Simulation summary

monoclinic TaNbO$_5$ (space group Pm, No. 6), +2% uniaxial deformation along [100] by DFT (PBEsol) => length of lattice vector a 3.918 Å, lattice constant b 3.844 Å, unit-cell parameter c 6.733 Å, crystal density 6.051 g/cm3, mean distance to the closest neighbouring atom 1.920 Å, minimum first-shell coordination distance d$_{min}$ of Ta 1.925 Å